Computed values

| crystal | space group | system | functional | remark | result |
|---|---|---|---|---|---|
| aqueous cleavage of the Ge-N bond of Ge(OH)3-NHGeH3 (a cluster model of germanium oxynitride) by H2O2 (keeping its O-O bond) | - | 3 additional explicit H₂O, etchant at 1 mol L⁻¹, associative reaction path | ωB97M-V/SMD//B3LYP-D4 | this method missed its lab check | relative electronic energy of intermediate 3 (adduct, separated reactants as zero) -78.0 kJ/mol; electronic energy of TS4 (Ge–N bond cleavage) relative to the separated reactants -31.3 kJ/mol; electronic energy of the post-reaction complex with respect to the separated reactants -77.2 kJ/mol |
| vapor-phase ligand metathesis of BBr2CH2CH3 with Zn(C2H5)2 giving BBr(CH2CH3)2 and Zn(C2H5)Br | - | - | PBE0-D3(BJ)//ωB97X-D3(BJ) | not checked against measurements | enthalpic barrier at 298 K from infinitely separated reactants along the singlet reaction path -3.9 kJ/mol |
| [Zn(NO3)3(H2O)3]- (solvent: water) | - | octahedral, singlet, ligand bound by 3 O; ligand, in any protonation state: nitrate | B3LYP-D4/C-PCM with 12 explicit outer waters | - | mean Zn–O_ligand bond distance 2.194 Å; mean bond length ⟨Zn–Ow⟩ 2.074 Å; number of hydrogen bonds accepted from the solute by outer-shell water molecules 3; number of H-bonds accepted from outer-shell waters 10 |
| non-crystalline In–Ga–Zn oxide with [In]:[Ga]:[Zn] = 2:1:3 | - | Zn atom (bonded to 4 O at 1.86 to 2.05 Å), no defects, quench #4 | DFT-r2SCAN | such values missed their lab check; a learned potential made the glass | ⁶⁷Zn quadrupolar coupling constant C_Q 26.3 MHz; electric field gradient asymmetry parameter 0.55 |
| bare ruthenium (0001) substrate | - | band of the antisymmetric deformation of CH3 bonded to Ru and Si (mixed with the antisymmetric deformation of CH3 bonded to Si; the higher in wavenumber of 2 such; 2 modes per cell) at the reacting site before the step SiMe3* → SiMe2* + Me* (earlier: SiMe3(NMe2) dissociates at its bond to NMe2), 1.0 nm² per periodic cell | rev-vdW-DF2 | not checked against measurements | infrared band strength per cell for out-of-plane polarisation 1.1 km/mol |
| vitreous GeS2 | - | reaction S-S + HBr → S-Br + H-S of one molecule with one S-S bond, lowest value found among bonds of this type | PBE0-D3(BJ) on r2SCAN+rVV10 geometries | the same calculation in r2SCAN+rVV10 missed its lab check on reaction energies; a learned potential made the glass | reaction energy ΔE referenced to the isolated molecule and the bare glass, negative if favorable -0.72 eV |
| Pd2Si | P-62m | dissolved Re, rich limits set by the pure elements or spontaneous vacancies, ignoring other compounds | RPBE on r2SCAN geometries | not checked against measurements; this route is in doubt | equilibrium interstitial diffusion activation energy Q in the Pd-rich limit, measured from its lowest-energy site 2.72 eV; equilibrium interstitial diffusion activation energy Q in the Si-rich limit, measured from its lowest-energy site 3.64 eV |
| IrSi | Pnma | Fe on Ir's site, rich limits set by the pure elements or spontaneous vacancies, ignoring other compounds | optB86b-vdW on r2SCAN geometries | not checked against measurements | dissolution energy of Fe from bulk Fe (Ir-rich) 0.71 eV; dissolution energy of Fe from bulk Fe (Si-rich) -0.59 eV |
| O3 on the (101) surface of α-cristobalite SiO2 carrying 4.9 NH2 groups per nm² | - | coverage 0.61 per nm², reacted: split into NOH2 (with NH2 from the surface, unbound) and O2 (on Si), 1 O-O bond opened | ωB97M-V//r2SCAN+rVV10 | not checked against measurements; the surface is metastable, as it has a lower form; other products may be lower | reactive adsorption energy E_ads vs. gas-phase adsorbate (more negative = stronger binding) -1.17 eV |
| Hf0.25Zr0.75O2 in the orthorhombic Pbcn structure with 3.12% Ti substitution on the cation sublattice | - | zero external stress, random alloy modelled by one Zr24Hf7TiO64 SQS | r2SCAN+rVV10 | - | effective coordination number of O 2.9; mean bond length around O 2.086 Å |
| transition structure for formation of SiH2ClN(CH3)2 and SnHCl3 via gas-phase ligand exchange of SiH3N(CH3)2 with SnCl4 | - | on the singlet potential energy surface | ωB97X-D3(BJ) | - | breaking silicon–hydrogen bond distance 1.71 Å; order of the breaking silicon-hydrogen bond from Mayer analysis 0.41; breaking tin–chlorine bond distance 2.44 Å; order of the breaking tin-chlorine bond from Mayer analysis 0.65; incipient Si–Cl bond distance 2.47 Å; Mayer bond index for the forming Si-Cl bond 0.50 |
| adsorbate-free Cu(100) surface | - | ordered monolayer of the alkyne C8H6 (R-C≡CH → RCC* + ½ H2, R = phenyl), grafting density 5.26 molecules/nm², 2 per simulation cell | rev-vdW-DF2 | this kind of calculation missed its lab check; such changes were mostly too negative | work function change upon coating -1.66 eV |
| a single Pt adatom at an A step (with a square microfacet) of Pd(111) | - | - | DFT-PBEsol | the same calculation in r2SCAN+rVV10 missed its lab check on barriers; the adatom is metastable, as it's lower once it enters or rearranges the surface | upper-terrace diffusion barrier (hopping) 0.154 eV; hopping activation energy along the base of the step 0.684 eV; step-descent barrier by hopping, from the upper step edge 0.737 eV; Schwoebel barrier for hopping over the step edge (descent saddle less terrace saddle) 0.491 eV; step-down diffusion barrier via atomic exchange, relative to the upper-edge site 0.246 eV; additional step-edge barrier for exchange descent, taken as descent saddle energy minus terrace saddle energy -0.001 eV |
| InP | F-43m | Cu on In's site at the In core of the 30° Shockley partial, Burgers vector 1/6⟨112⟩, line along ⟨110⟩, glide plane (111), core structure: glide set, with its core atoms paired along the line, one defect per 16.7 Å of line | DFT-r2SCAN | - | nearest-neighbor distance of Cu at the dislocation core, charge state 0 2.23 Å; Löwdin atomic charge of Cu at the dislocation core (defect charge state 0) 0.69 e; lowest-energy site to core center distance (q = 0) 0.8 Å; Voronoi excess volume, before segregation, of its most favourable core site at charge 0 5.0 % |
| a-HfO2 functionalized with OH at 6.7 groups/nm² | - | surface O atom (bonded to H and Hf, and to Al of the adsorbate; level with the adsorbate-free surface's top heavy atom) beside the adsorbed product of the step O-H* + AlCl3 → O-AlCl2* + HCl, adsorbate coverage of 0.84 per nm² | r2SCAN+rVV10 | one small patch, and a learned potential made the glass; the product may have lower forms | bond distance R(O–H) 0.96 Å; bond distance R(O–Hf) 2.19 Å; oxygen–aluminum bond distance to the adsorbate 1.82 Å |
| amorphous In-Ga-Zn oxide (In:Ga:Zn = 3:1:1) | - | In atom (bonded to 5 O; 3.54 Å from the defect) at an O vacancy (charge +2; the missing O was bonded to 3 In; nearest metals In at 2.2 Å, In at 2.5 Å, In at 3.1 Å, Ga at 3.5 Å and In at 3.5 Å) | DFT-r2SCAN | such values missed their lab check, which had only other elements; a learned potential made the glass | ¹¹⁵In quadrupolar coupling constant C_Q -184 MHz; electric field gradient asymmetry parameter 0.31 |
| amorphous Si2N2O with 1.7 NH2, 3.4 OH and 3.4 NH per nm² | - | etch step (*NH)2(*O)Si(OH) + HF(g) + H2O(g) → (*NH)2(*O)SiF + H2O(g) + H2O(g) (HF replacing OH, with H2O as the proton's relay), at the Si that starts bonded to O at 1.62, O at 1.66, N at 1.70 and N at 1.73 Å, whose 1.62 Å bond breaks, 1.18 nm² cell | RPBE//r2SCAN+rVV10 | not checked against measurements; one patch of a glass that a learned potential made; one site of one small amorphous model; the surface is metastable, as it has a lower form | coadsorption energy E_coads of both reactant molecules (negative = bound) -0.85 eV |
| bare β-Si3N4(0001) | - | C atom (in C4H9Si; bonded to 3 H and Si) of reacted SiMe4 (split into C4H9Si (on Si) and 3 × H (on N)), coverage 0.67 per nm² | r2SCAN ΔSCF on r2SCAN+rVV10 geometries | not checked against measurements; the surface is metastable, as it has a lower form; other products may be lower | core-level C 1s binding-energy shift (relative to C bonded to 3 H and Si in gaseous SiMe4) 0.08 eV; initial-state part of the C 1s shift (relative to C bonded to 3 H and Si in gaseous SiMe4) 1.10 eV; final-state (screening) part of the C 1s shift (relative to C bonded to 3 H and Si in gaseous SiMe4) -1.02 eV |
| gallium nitride | - | Cd_Ga–P_N center, charge 0, spin 1/2, about Cs symmetry, nucleus: Ga with 3 N at 1.92 to 1.94 Å and 1 P at 2.22 Å, 2.22 Å from the atom with the most spin, mean of 2 alike | DD-PBE0 on HSE06 geometries | the isotropic part lacks core polarization | Fermi contact term for ⁶⁹Ga -50.1 MHz; axial hyperfine coupling constant b of ⁶⁹Ga (with A∥ = a + 2b) 1.61 MHz |
| fifth transition state in the aqueous cleavage of the Ge-N bond of GeF3-NH2 (a cluster model of the oxidised surface of a nitride of Ge) by HF2⁻ | - | 3 further explicit waters, etchant at 1 mol/L, associative path; at this point: Ge-N breaks | ωB97M-V/SMD//B3LYP-D4 | - | Wiberg bond index (WBI) for the Ge-N bond to the departing group 0.04; IAO charge on the central Ge atom 1.89 e; IAO-derived partial atomic charge on the N being displaced -0.88 e |
| 2H-phase WS2 (P63/mmc) with 2.08% F-for-S substitution (dopant concentration 7.7×10²⁰ cm⁻³) | - | layered bulk, q = 0 dopants in a periodic supercell, cell fixed at the host r2SCAN+rVV10 lattice, dopant site m, spin-orbit coupling not included | r2SCAN on r2SCAN+rVV10 geometries | not checked against measurements; another form is close in energy, and other methods may prefer it | doping-induced shift of the lowest sublevel of the split conduction band edge (majority spin) -0.066 eV; share of spectral weight held by the lowest level resulting from the splitting of the majority-spin CBM 28 %; doping-induced shift of the second-lowest majority-spin CBM sublevel 0.008 eV; spectral weight of level 2 (second-lowest in energy) of the split conduction band edge, majority spin 53 %; majority-spin ΔECB of the third-lowest split conduction band edge level on doping 0.175 eV; percentage spectral weight of the third-lowest split CBM level, majority-spin channel 13 % |
| rearranged form of bare monoclinic ZrO2(001), after adsorbing 8.4 HBr per nm² | - | removal of one surface atom as H2O(g), 1.07 nm² cell | rev-vdW-DF2//r2SCAN+rVV10 | not checked against measurements; a rebuilt layer, which a real surface needn't reach; an upper bound | removal energy of the most easily removed site found, with surface species providing any ligands 0.92 eV |
| non-crystalline In–Ga–Zn oxide with [In]:[Ga]:[Zn] = 5:1:3 | - | O atom (neighbours Zn at 1.92 Å (which has 4 O), Zn at 2.06 Å (4 O), In at 2.13 Å (5 O), In at 2.37 Å (6 O); 2.03 Å from the defect) at an O vacancy (charge +2; the missing O was bonded to 1 In and 3 Zn; nearest metals Zn at 2.2 Å, In at 2.2 Å, Zn at 2.3 Å, Zn at 2.3 Å and In at 2.8 Å) | HSE06 ΔSCF on r2SCAN geometries | not checked against measurements; a learned potential made the glass; without the cell's charged background, about 0.2 eV higher per unit of positive charge | O 1s core-level shift (CLS) from the mean O binding energy in the pristine film 0.72 eV |
| diamond cubic Si | Fd-3m | Ge on Si's site next to Pt on Si's site, net spin 0 μB at charge 0 and 1 μB at charge -1 | DFT-r2SCAN | the spin is unsure; the pair isn't bound at some charges; the carrier changes its orbital on the way; such barriers missed their lab check, and real ones can be far lower | classical barrier to electron trapping by the defect in charge state 0, from configuration-coordinate curves 0.01 eV; Marcus barrier for conduction-band electron capture by the 0 charge state 0.01 eV |